Computed values

Formula, Space group, Case, Theory, Remark, Electron affinity [eV]
monoclinic wolframite NbScO4, -, "(110) facet, slab thickness = 11.0 Å", r²SCAN, -, 3.42
Rb2ZnAsH, P21/m, "(010) surface, 8.4 Å film", r²SCAN, -, 1.11
Al3In2N5, C2, "(100) facet, slab thickness = 3.6 Å", r²SCAN, -, 4.39
FeAgCs2Cl6 double perovskite, -, "(110) facet, slab thickness = 14.3 Å", HSEsol, not the ground state, 5.10
CrKS2, P-3m1, "(11-20) facet, slab thickness = 7.2 Å", HSEsol, -, 2.88
CsKS, P4/nmm, "(100) surface, 15.1 Å film", HSEsol, -, 0.98
Sr2Sb2Te, I4/mmm, "(101) facet, slab thickness = 4.2 Å", GGA-PBEsol, -, 2.88
ZrBrCl, R3m, "sheet, 3 layers", N12-SX, doubtful, 3.57
TaBa2Li3N4, C2/c, "(001) facet, slab thickness = 14.4 Å", r²SCAN, -, 1.07
GaFrSSe, P-1, "(100) facet, slab thickness = 16.6 Å", GGA-PBEsol, -, 2.91
TlTaSe3, Pnma, "(010) surface, 3.6 Å film", HSE12, -, 4.65
Tl2PdBr2Cl4, I4/mmm, "(100) facet, slab thickness = 13.9 Å", SG4, -, 6.02